Computed values

- K2B2S3O13 [P1]: r²SCAN mass density 2.30 g/cm³, energy relative to the most stable decomposition products 28 meV per atom, cohesive energy of the solid 4.87 eV per atom
- CsLuMnS3 [Cmcm]: r²SCAN E_f -1.79 eV per atom